Computed values

With PET-OMAD-S+D3(BJ) (machine-learned potential), we obtain for Bi2Sb2S3 (R-3m) a shear modulus (VRH average) of 21.73 GPa, a VRH Young's modulus of 56.99 GPa, an elastic stiffness constant C11 of 85.80 GPa, an elastic stiffness constant C12 of 34.65 GPa, an elastic stiffness constant C13 of 41.18 GPa and an elastic stiffness constant C33 of 55.86 GPa.